Simulation summary

KSrIrH6 [No. 216] was studied in PBEsol (remark: without LO-TO splitting), where its highest zone-center phonon frequency equals 2010 cm-1.
Within r2SCAN, WMo8 [No. 139] ((100) biaxial strain, ε = +2.4%) (remark: without LO-TO splitting) is found to have a highest zone-center phonon frequency of 262 cm-1.
Within PET-OMat-S (machine-learned potential), Hf2NbSb [No. 123] (remark: without LO-TO splitting) is found to have a highest zone-center phonon frequency of 191 cm-1.
Within r2SCAN, ZrWCoSi2 [No. 119] ((110) biaxial strain, ε = +3%) (remark: without LO-TO splitting) is found to have a highest zone-center phonon frequency of 452 cm-1.
BaZn2MgSi2O8 [No. 147] was studied in SevenNet-l3i5 (machine-learned potential) (remark: without LO-TO splitting), where its highest zone-center phonon frequency equals 918 cm-1.
FeSi2 (iron disilicide) [No. 225] was studied in HSEsol (remark: without LO-TO splitting), where its highest zone-center phonon frequency equals 335 cm-1.
Within PBEsol, AuCd2InSe4 [Cm] (remark: without LO-TO splitting) is found to have a highest zone-center phonon frequency of 207 cm-1.
Within rev-vdW-DF2, Al3BN2P2 [P-4m2] (remark: without LO-TO splitting) is found to have a highest zone-center phonon frequency of 710 cm-1.
ordered Sc0.5Ga0.5N [No. 166] (+1% strain applied along the [0001] axis) was studied in r2SCAN (remark: without LO-TO splitting), where its highest zone-center phonon frequency equals 652 cm-1.
Within AM05, Ca2SF2 [No. 164] (+1.5% shear, axes [0001] and [1-100]) (remark: without LO-TO splitting) is found to have a highest zone-center phonon frequency of 329 cm-1.
Within PET-OMAD-S+D3(BJ) (machine-learned potential), ordered W0.5Mo0.5Se2 [No. 8] (remark: without LO-TO splitting) is found to have a highest zone-center phonon frequency of 346 cm-1.
Within HSE06, LaLuP2 [No. 123] (remark: without LO-TO splitting) is found to have a highest zone-center phonon frequency of 292 cm-1.
K2YO6Br [No. 225] was studied in MACE-MPA-0 (machine-learned potential) (remark: without LO-TO splitting), where its highest zone-center phonon frequency equals 662 cm-1.
Within r²SCAN+D3(BJ), Hf3TeSe5 [No. 157] (remark: without LO-TO splitting) is found to have a highest zone-center phonon frequency of 216 cm-1.
Within PBEsol, Li2ZnSiSe4 [No. 82] (in the Li2CdSiSe4 lattice) (remark: without LO-TO splitting) is found to have a highest zone-center phonon frequency of 394 cm-1.
MgTaN2 [No. 141] was studied in r2SCAN (remark: without LO-TO splitting), where its highest zone-center phonon frequency equals 593 cm-1.
Na2HfSeO6 [No. 148] was studied in PBEsol (remark: without LO-TO splitting), where its highest zone-center phonon frequency equals 838 cm-1.
ordered Ba0.5Sr0.5Te [No. 166] was studied in r2SCAN (remark: without LO-TO splitting), where its highest zone-center phonon frequency equals 133 cm-1.
Tl2SiCl6 [No. 225] was studied in r2SCAN (remark: without LO-TO splitting), where its highest zone-center phonon frequency equals 402 cm-1.
Sn3Zn2SeSTe3 [No. 8] was studied in PET-MAD-S 1.6 (machine-learned potential) (remark: without LO-TO splitting), where its highest zone-center phonon frequency equals 335 cm-1.
ordered Hg0.25Cd0.75Te [No. 38] was studied in PBEsol (remark: without LO-TO splitting), where its highest zone-center phonon frequency equals 147 cm-1.
Within HSE06, Cr2Ni [No. 69] (in the Nb2Ni lattice) (remark: without LO-TO splitting) is found to have a highest zone-center phonon frequency of 199 cm-1.
Within r2SCAN, Sr2Au3Ge [R-3m] (-1.5% biaxial strain in the (0001) plane) (remark: without LO-TO splitting) is found to have a highest zone-center phonon frequency of 157 cm-1.
MgLiVO4 [No. 63] was studied in vdW-DF2 (remark: without LO-TO splitting), where its highest zone-center phonon frequency equals 859 cm-1.